Computed values

Formula & Space group & System & Theory & Remark & Result \\
\hline
Zn-substituted Si$_3$Ge (P-4m2, 2.08% of Si atoms replaced, dopant density 7.5×10²⁰ cm⁻³) & - & chemically ordered alloy, neutral supercell dopants, site coordinated by 2 Si + 2 Ge, host r2SCAN lattice constants, mm2 site symmetry, SOC neglected & r2SCAN & the same calculation in HSE06 missed its lab check; another form is close in energy, and other methods may prefer it & Drude effective mass for an equal density of holes in the rigid bands of the undoped host 0.373 m_0; rigid-band unscreened plasma energy of the pristine host at equal hole density 2.36 eV \\
free-standing 4-cation-layer (0001) slab of hexagonal P-3m1 La$_2$O$_3$ & - & 1 × (3 oxygen replaced by 2 nitrogen) on each side per 53 Å² cell, 2×2 in-plane supercell, Miller indices from a 3.9×3.9×6.1 Å cell & r²SCAN+rVV10 & not checked against measurements & mean bond length of surface oxygen with 3 cation neighbours 2.34 Å; average q$_{Bader}$ of surface O bound to 3 cations -1.37 e \\
reaction iPr-dad* → CH3CH(CH2)NCHCHNCH(CH3)CH3* + H* on Al-terminated NiAl(100) & - & iPr-dad: 1,4-diisopropyl-1,4-diazabutadiene & rev-vdW-DF2 & - & breaking C-H bond distance at the TS 1.44 Å; imaginary frequency of the transition state (magnitude, rigid slab) 1287 cm⁻¹; Bader charge on the adsorbate in the transition state (net) -2.41 e; ZPE(TS) − ZPE(reactant state) -0.13 eV \\
reaction Al(N(CH3)2)2(iPr-amd)* → Al(N(CH3)2)(iPr-amd)* + N(CH3)2* on Al-terminated Ni2Al3(10-11) & - & iPr-amd: N,N'-diisopropylacetamidinate & RPBE//rev-vdW-DF2 & this method puts whole depositions too far uphill & reaction energy E$_{rxn}$, non-interacting separate adsorbates -0.56 eV \\
zero-bias MIM junction of FE ZrO$_2$(001) (Pca2_1) with Mo(110) on both sides & - & 8 cation planes thick, bcc Mo strained to fit the film, abrupt single-domain model, polarization counted from cubic fluorite, with 1/2 O removed and 1/2 N added for each outermost cation at its top interface, polarized away from the top interface, at the interface that the polarization points toward & r²SCAN+rVV10 & not checked against measurements; the film reconstructed here & interplanar distance from the film's interfacial cation layer to the nearest electrode plane 2.54 Å; electrode rumpling (first atomic layer) 0.42 Å; Bader charge summed over the near half of the electrode, per interface area 0.50 e/nm²; mean Bader charge q$_{Bader}$ of the film's outermost O -1.26 e; maximum protrusion of film oxygen beyond the film's outermost cations 1.26 Å \\
clean Ru(0001) & - & band of the C-H stretch of CH3 bonded to N (the lower in wavenumber of 2 such; 2 modes per cell) at the reacting site before the step NMe2* → MeN=CH2* + H* (earlier: NMe2 is adsorbed alone), cell area 1.0 nm² & r²SCAN+rVV10 & - & d$_{avg}$ of the bonds involved in the stretching mode 1.111 Å; Cartesian spring constant between the bonded atoms along the internuclear axis 24.4 eV/Å² \\
Al$_3$Ta & I4/mmm & D0_22, constant P = 8 GPa, tension ∥ [001], other stress components relaxed, stress and strain relative to the hydrostatically compressed cell & RPBE & not checked against measurements; in r2SCAN an instability sets in before the peak & ideal tensile strength (first maximum of the true stress) 36.8 GPa; engineering tensile strain at peak stress 27.5 % \\
gaseous Co(EtCp) & - & name: (ethylcyclopentadienyl)cobalt & binary-encounter-Bethe (BEB) theory on G0W0 levels//ωB97X-D3(BJ) & not checked against measurements & electron collisional ionisation rate coefficient in a Maxwellian plasma with kT_e = 2 eV 1.4e-15 m³/s; electron collisional ionisation rate coefficient in a Maxwellian plasma with kT_e = 3 eV 7.9e-15 m³/s; electron collisional ionisation rate coefficient in a Maxwellian plasma with kT_e = 5 eV 3.9e-14 m³/s; electron collisional ionisation rate coefficient in a Maxwellian plasma with kT_e = 10 eV 1.7e-13 m³/s \\
amorphous 2:3:1 indium-gallium-zinc oxide & - & O atom (bonded to 1 In and 2 Ga; 3.00 Å from the defect) at an O vacancy holding one H (charge +1; as H on metal; the missing O was bonded to 1 In, 1 Ga and 1 Zn; nearest metals In at 1.7 Å, Zn at 2.1 Å, Ga at 2.4 Å, In at 3.2 Å and In at 3.4 Å) & r2SCAN & such values missed their lab check; a learned potential made the glass; includes a lasting rearrangement of the glass & ¹⁷O quadrupolar coupling constant C_Q 5.43 MHz; EFG asymmetry parameter η 0.14 \\
ZnInGaO4 & R3m & Rh on In's site, ordered model, neutral, 1e20 defects/cm³, averaged over directions & HSE06 (partly with r²SCAN force constants) + T-matrix and Boltzmann transport & the same calculation in r2SCAN missed its lab check; the real, disordered material conducts heat much less well & κ$_L$ (300 K, defect mass perturbation only) 24.6 W m-1 K-1; lattice thermal conductivity at 300 K with defect scattering from force-constant changes only 23.5 W m-1 K-1 \\
IrO$_2$ & P4$_2$/mnm & V_O–P complex & r2SCAN & not checked against measurements & common logarithm of the vacancy content per matrix atom that puts half of the P in P–vacancy complexes at 100 °C -35.1; common logarithm of the vacancy content per matrix atom that puts half of the P in P–vacancy complexes at 400 °C -19.6; common logarithm of the vacancy content per matrix atom that puts half of the P in P–vacancy complexes at 800 °C -12.4 \\
SiHCl$_3$ adsorbed on silicon-terminated IrSi(011) (lattice axes b < a < c) with a precoverage of 7.6 Cl per nm² & - & surface cell area 1.57 nm² & rev-vdW-DF2 & this method missed its lab check on clean surfaces & ΔE$_{ads}$ (negative for stable adsorption) -0.32 eV; coverage-induced change in adsorption energy from the clean surface (positive if weaker) 0.16 eV \\
the reaction cyclo[CCHCHCHCH]* → cyclo[CCCHCHCH]* + H* on Hf/N-terminated HfN(100) & - & - & rev-vdW-DF2 & - & breaking C-H bond distance at the TS 1.71 Å; imaginary frequency of the transition state (magnitude, rigid slab) 962 cm⁻¹; Bader charge on the adsorbate in the transition state (net) -1.76 e; ZPE(TS) − ZPE(reactant state) -0.14 eV \\
first transition state in the aqueous cleavage of the Si-O bond of Si(CH=CH2)(CH3)2-OSiH3 (a cluster model of a silylated oxide or low-k film) by F⁻ & - & 3 further explicit waters, etchant at 1 mol/L, associative path; at this point: Si-F forms & B3LYP-D4/C-PCM & - & silicon–oxygen separation along the bond to the leaving group 1.747 Å; abs(ν$_{imag}$) 110 cm⁻¹; bond-forming Si–F distance 2.362 Å; angle of the bond being formed to the leaving-group bond 173 deg \\
MgO & - & O-site vacancy complexed with B on the Mg site, charge +2, Cs symmetry, local vibrational mode: the 3rd highest of 4, mostly of atoms other than the defect's B & r2SCAN & its lab check passed, but had no case like this & mode frequency (harmonic) 855 cm⁻¹; harmonic vibrational frequency with the defect's ¹¹B replaced by ¹⁰B 856 cm⁻¹ \\
TiAlN2 & I41/amd & C trapped at a vacancy of Al, C next to 1 N, host N displaced off the lattice sites & PBEsol on rescaled r²SCAN geometries & not checked against measurements; a site further from the vacancy may bind it more; the lone vacancy reconstructs, with one Ti atom moved from its own site to a site of Al & interstitial C–vacancy binding energy without zero-point correction (positive = attractive) 0.13 eV; trapping energy of interstitial carbon at the vacancy (positive if trapping is favourable, including r2SCAN zero-point energy) 0.14 eV \\